First-principles data

We ran HSE06 on monoclinic (P21/c) ZrO2 with La on 6.25% of the cation sites, Ga on 6.25% of the cation sites and compensating vacancies on 3.12% of the O sites (stress-free, one quasi-random Zr28La2Ga2O62 cell) (remark: not checked against measurements) and found that its shortest axis of the pseudocubic unit cell is 5.166 Å, its pseudocubic lattice parameter b_pc, with a_pc ≤ b_pc ≤ c_pc is 5.207 Å and its longest cell edge in the pseudocubic setting is 5.334 Å.

We ran r²SCAN+rVV10 on a surface O atom (bonded to 3 Ru; level with the surface's top heavy atom; one of 4 alike) of Ru(0001), with a quarter layer of O in hcp hollows (2×2) and found that its d(O–Ru) is 2.00 Å.

We ran r2SCAN on 3C-SiC (F-43m) with Sb on 1.56% of the C sites (7.6×10²⁰ cm⁻³) (periodic array of neutral dopants, at the undoped r2SCAN lattice, no spin-orbit coupling) (remark: the same calculation in HSE06 missed its lab check) and found that its computed carrier-induced bandgap shift at matched electron density (undoped host, uniform neutralising background) is -0.006 eV, its electron optical mass in the jellium-doped pure host at equal carrier density is 0.343 m_e and its unscreened plasma energy ħω_p of the undoped host at the same electron density in jellium is 1.74 eV.

When a C atom (bonded to 2 O and C, and to N of the surface) of intact adsorbed acetic acid on distorted form of the adsorbate-free c-TaN(100) surface (coverage 0.65 per nm²) is calculated with r²SCAN+rVV10 (remark: the thin slab distorts; the surface is metastable, as it has a lower form; at best metastable, as a reacted form is lower), the shortest C–O bond length is 1.34 Å, the longest C–O bond length is 1.56 Å, the bond length d(C-C) is 1.50 Å, the C(adsorbate)-N(surface) bond distance is 1.47 Å and the z − z(top heavy atom of the adsorbate-free surface) is 1.6 Å.